[DFT-HSE06] β-SiC, Na_{C}, charge +2, 1 unpaired electron, Na relaxed off the site (remark: its small supercell probably lowers the symmetry; from a small supercell, whose images affect the defect strongly; rough, as an atom is too loosely held to be harmonic): on-site force constant of Na (softest direction) = 1.7 eV/Å², on-site force constant of Na (intermediate direction) = 6.1 eV/Å², on-site force constant of Na (stiffest direction) = 16.2 eV/Å²